Calculated properties

| Crystal | Space group | Functional | Result |
|---|---|---|---|
| La4GeP2S | P2/m | r²SCAN+rVV10 | mean La Bader volume 22.9 Å³; mean Ge Bader volume 35.3 Å³; mean P Bader volume 32.6 Å³; mean S Bader volume 30.5 Å³ |
| Ni7GeSi2 | I4/mmm | r2SCAN meta-GGA | mean Ni Bader volume 11.8 Å³; mean Ge Bader volume 12.9 Å³; mean Si Bader volume 10.6 Å³ |
| ordered Hg0.5Zn0.5S | Pna21 | r2SCAN meta-GGA | mean Hg Bader volume 24.4 Å³; mean Zn Bader volume 13.3 Å³; mean S Bader volume 26.2 Å³ |
| LiCe2NiS5 | Cmc21 | r2SCAN meta-GGA | mean Li Bader volume 3.6 Å³; mean Ce Bader volume 18.8 Å³; mean Ni Bader volume 11.6 Å³; mean S Bader volume 25.1 Å³ |
| In2Sn3F8 | C2/c | r²SCAN+rVV10 | mean In Bader volume 31.5 Å³; mean Sn Bader volume 25.7 Å³; mean F Bader volume 15.3 Å³ |
| tavorite LiMn(PO4)(OH) | - | r²SCAN+U | mean Li Bader volume 3.1 Å³; mean Mn Bader volume 7.9 Å³; mean H Bader volume 1.5 Å³; mean P Bader volume 2.8 Å³; mean O Bader volume 14.3 Å³ |
| NiAgBi2 | P-3m1 | r2SCAN meta-GGA | mean Ni Bader volume 14.4 Å³; mean Ag Bader volume 21.0 Å³; mean Bi Bader volume 27.4 Å³ |
| TlAs2O6 | P-31m | r2SCAN meta-GGA | mean Tl Bader volume 23.7 Å³; mean As Bader volume 5.9 Å³; mean O Bader volume 13.0 Å³ |
| ScGe3 | Pm-3m | r2SCAN meta-GGA | mean Sc Bader volume 11.2 Å³; mean Ge Bader volume 20.3 Å³ |
| ZrRhIrGa | I-4m2 | r2SCAN meta-GGA | mean Zr Bader volume 11.8 Å³; mean Rh Bader volume 17.5 Å³; mean Ir Bader volume 20.7 Å³; mean Ga Bader volume 12.6 Å³ |
| Na2Lu3(TeO3)4I3 | P2/c | r2SCAN meta-GGA | mean Na Bader volume 9.1 Å³; mean Lu Bader volume 12.0 Å³; mean Te Bader volume 18.5 Å³; mean I Bader volume 42.1 Å³; mean O Bader volume 14.3 Å³ |
| La7Ru2Au2 | Imm2 | r2SCAN meta-GGA | mean La Bader volume 26.9 Å³; mean Ru Bader volume 32.2 Å³; mean Au Bader volume 35.0 Å³ |